First-principles data

A neutral missing fluorine atom (VF) in Cd2FN (R-3m, #166) (28-atom cell) was studied in LDA (remark: doubtful), where its near-Fermi-level density of states (DOS, window half-width ≈ 0.4 eV) equals 0.135 states/eV per atom.

Within PBEsol, a neutral missing silicon atom (VSi) (next to 4 Hf and 4 Si) in ZrSi2-type HfSi2 (30-atom cell) is found to have a near-Fermi-level density of states (DOS, window half-width ≈ 0.4 eV) of 0.251 states/eV per atom.

TaPbS2 (P63/mmc) was studied in MS2 (remark: doubtful), where its near-Fermi-level density of states (DOS, window half-width ≈ 0.4 eV) equals 0.381 states/eV per atom.

ordered TaW0.5Mo0.5P2 (Cm, #8) was studied in LAK, where its near-Fermi-level density of states (DOS, window half-width ≈ 0.4 eV) equals 0.392 states/eV per atom.

Substitutional tin on the gallium site (SnGa) in ordered Ga0.5Al0.5 (R-3m, #166) (12.5% Sn) was studied in PBE (remark: doubtful: the k-mesh, or the interpolation on it, may be too coarse), where its near-Fermi-level density of states (DOS, window half-width ≈ 0.4 eV) equals 0.408 states/eV per atom.

Within r²SCAN, a neutral missing tellurium atom (VTe) in Cd3SeTe2 (C2, #5) (24-atom cell) (remark: doubtful: the average over energy may be far from the value at the Fermi level itself, and can even change the other way) is found to have a near-Fermi-level density of states (DOS, window half-width ≈ 0.4 eV) of 0.008 states/eV per atom.

A neutral scandium-on-platinum antisite (ScPt) in CaPt4Sc (F-43m, #216) (24-atom cell) was studied in PBEsol, where its near-Fermi-level density of states (DOS, window half-width ≈ 0.4 eV) equals 0.617 states/eV per atom.

Within PBEsol, Pt3Ni5Si4 (P3m1) is found to have a near-Fermi-level density of states (DOS, window half-width ≈ 0.4 eV) of 0.420 states/eV per atom.